Simulation summary

DFT (r2SCAN) run on amorphous In-Ga-Zn oxide (In:Ga:Zn = 3:1:2), O atom (bonded to 2 In and 2 Ga; 3.27 Å from the defect) at an O vacancy (charge +2; the missing O was bonded to 1 In, 2 Ga and 1 Zn; nearest metals Zn at 2.2 Å, Ga at 2.3 Å, Ga at 2.4 Å, In at 2.5 Å and Zn at 3.4 Å) (remark: such values missed their lab check; a learned potential made the glass) finished: ¹⁷O C_Q = 3.09 MHz, EFG asymmetry parameter η = 0.31
ωB97X-D3(BJ) run on reactant-complex minimum on the gas-phase potential energy surface for the protolysis IrCl3 + (CH3)3CNH2 → Ir((CH3)3CNH)Cl2 + HCl, triplet state finished: S − S(separated reactants) at 298 K and 1 bar = -183.8 J/(mol K), Hirshfeld group charge Q of the atoms originating from the first reactant = -0.34 e, total spin population on the atoms of the first reactant = 1.97
hybrid DFT (HSE06) run on Al vacancy near the interface of Al0.25Ga0.75N strained in-plane to the GaN(0001) lattice, interface 1 (Ga-polar (0001) GaN vs Al0.25Ga0.75N), 1.6 Å into Al0.25Ga0.75N, 4 N nearest neighbours (remark: one site in one model; the defect moves or rebonds away from this site; this method missed its lab check) finished: defect transition level (+3/0) above E_V of Al0.25Ga0.75N = 1.09 eV, E_CBM(Al0.25Ga0.75N) − ε(+3/0) = 2.63 eV
r²SCAN+rVV10//rev-vdW-DF2 run on H-elimination step Mo((CH3)3CN)2(N(CH3)2)2* → Mo((CH3)3CN)2(CH3NCH2)(N(CH3)2)* + H* on an Mo(110) surface carrying 14.3 Zn atoms nm⁻², periodic surface cell of 1.75 square nanometres (remark: the same calculation in rev-vdW-DF2 missed its lab check on clean surfaces' barriers) finished: transition-state energy relative to the adsorbed reactant = 1.68 eV, E_a,app (from the gas-phase reactant) = -0.06 eV
HSE06 ΔSCF run on a-Al2O3/a-In3GaZn2O8 stack, O atom (bonded to 1 H at 1.00 Å and 3 In at 2.23 to 2.33 Å; bonded to the added H; 5.8 Å into the amorphous In3GaZn2O8 from the interface) at an O vacancy with added 2 H (charge +4; 6.8 Å into the amorphous In3GaZn2O8 from the interface) in a stack (remark: atoms' shifts narrowly missed their lab check; one small model of the interface; includes a wider rearrangement of the stack; an unsure alignment; the passivant doesn't stay bonded at the defect; the defect has rebonded away from its first site) finished: core-level shift (CLS) of O 1s from its mean binding energy inside the pristine (defect-free) amorphous In3GaZn2O8 = 1.73 eV
HSE06 ΔSCF on r²SCAN+rVV10 geometries run on clean anatase TiO2(101), surface O atom (bonded to 2 Ti, and to Al of the adsorbate; 0.1 Å above the adsorbate-free surface's top heavy atom) beside intact adsorbed AlMe3, 0.86 nm⁻² coverage (remark: its lab check passed, but had no case like this) finished: O 1s binding energy (referenced to the vacuum level of the adsorbate-free surface, calibrated to one measured line) = 535.92 eV, O 1s BE shift from the substrate signal = 0.28 eV
DFT (r2SCAN) run on flat-constrained layered hexagonal AlN with 8.33% As substitution on the anion sublattice, fully relaxed Al48N44As4 supercell (remark: not checked against measurements) finished: energy relative to the wurtzite-type (B4) structure = 352.9 meV per formula unit
hybrid DFT (HSE06) run on zinc-blende GaP (F-43m), Te on P's site next to interstitial H, charge +1, spin 1/2, about Cs symmetry, nucleus: Ga with 3 P at 2.32 to 2.36 Å, 1 H at 2.61 Å and 1 Te at 2.66 Å, 3.69 Å from the atom with the most spin (remark: this charge is never the stable one; the isotropic part lacks core polarization) finished: smallest-magnitude principal value of the ⁶⁹Ga hyperfine tensor = 313 MHz, gallium-69 hyperfine parameter along the principal axis of second-strongest coupling = 313 MHz, ⁶⁹Ga A-tensor eigenvalue of largest magnitude = 346 MHz
DFT (r2SCAN) run on silicon carbide (SiC) (P6_3mc), Ta substituting for Si at the C-core basal-plane 90° Shockley partial, 4H polytype, Burgers vector 1/3⟨1-100⟩, line along ⟨11-20⟩, glide plane (0001), core structure: glide set, with the single-period reconstruction, one defect per 12.3 Å of line finished: nearest-neighbor distance of Ta at the dislocation core, charge state 0 = 1.93 Å, net atomic charge of Ta at the dislocation core from Löwdin population analysis, charge state 0 = 1.20 e, Hirshfeld magnetic moment of Ta at the dislocation core in charge state 0 = 0.06 μ_B, distance r from the core center, most stable site, charge state 0 = 1.5 Å, Voronoi excess volume, before segregation, of its most favourable core site at charge 0 = 2.1 %
DFT (r2SCAN) run on Ge at the fcc Ir Σ5 (210)[001] symmetric tilt GB, solute concentration at the boundary of 1 atom/0.83 nm² (remark: only its sign was checked against measurements; the fracture surfaces are metastable) finished: Rice-Wang embrittlement energy per solute atom, signed negative for embrittlers and positive for cohesion enhancers, solute at its lowest-energy site on either fracture surface = -1.44 eV, areal change in separation energy caused by the solute, for the most favorable site on either fracture surface = -0.28 J/m2
DFT (PBEsol) run on Sc-doped polar orthorhombic Hf0.5Zr0.5O2 (Pca2₁) with Sc on 12.5% of cation sites and charge-compensating vacancies on 3.12% of O sites, (001)-oriented film at -2% epitaxial strain, biaxial, one Hf14Zr14Sc4O62 special quasirandom structure, uniform switching through the t-phase (remark: the same calculation in r2SCAN+rVV10 missed its lab check; the polar phase is strongly distorted; real films switch at far lower fields) finished: forward intrinsic coercive field (maximum-slope estimate from the switching path) = 6.7 MV/cm, homogeneous-switching coercive field from the path's steepest slope, backward = 4.9 MV/cm
PW6B95-D3(BJ)//ωB97X-D3(BJ) run on the gas-phase protolysis SiH(CH3)2(OH) + H2O → SiH(CH3)(OH)2 + CH4 finished: enthalpy change from reactants to products at 298 K = -115.1 kJ/mol